First-principles data

At the ωB97M-V/SMD//B3LYP-D4 with no outer waters level, [Mn(NH₃)₄(H₂O)₂]2+ in water (octahedral, sextet) shows an IAO-derived charge on the manganese atom of 1.42 e, a mean q_IAO per NH₃ ligand of 0.11 e, a mean IAO charge of the aqua ligands of 0.07 e, a partial charge on the most positive H atom from intrinsic atomic orbital analysis of 0.427 e and a spin population on Mn of 4.81. According to r2SCAN+rVV10, o-ZrO₂ (Pca2₁, polar) ((111) film at +2% biaxial strain) has a Zr effective coordination number of 6.6, an average bond distance of Zr to its bonded neighbors of 2.155 Å, an O effective coordination number of 3.4 and an average bond distance of O to its bonded neighbors of 2.155 Å.